{"compound": "In1 Lu1 Y1 Zn1", "space_group": "I-4m2", "method": "optB88-vdW", "remark": "doubtful: it includes the strain energy of another functional's geometry", "energy of mixing from Y2ZnIn and Lu2ZnIn in the Fm-3m structure [meV/atom]": 0.126}